Simulation summary

Zn on Si's site near the interface of amorphous SiO2 on amorphous InGaZnO4 (model 2), 5.7 Å into the amorphous SiO2 from interface 2, at a site bonded to 4 O by TASK (remark: one site in one model; the same calculation in HSE06 missed its lab check) => thermodynamic transition level ε(-1/-2) relative to the valence band maximum of amorphous InGaZnO4 1.11 eV